InCdSrLiSe4 (space group I-4) by r2SCAN => ρ 4.90 g/cm3, formation energy with respect to competing phases 67 meV atom⁻¹, cohesive energy Ec 3.36 eV/atom
Al3Rb6H4F11 (space group P4/mmm) by r2SCAN => mean atomic volume 18.0 A^3/atom
Os2Sn3Ti3O16 (space group Pmm2) by r2SCAN+rVV10 => computed band gap 0.30 eV
Rb2HfO2F2 (space group I4/mmm), (001) surface by r2SCAN => E_surf 0.12 J/m2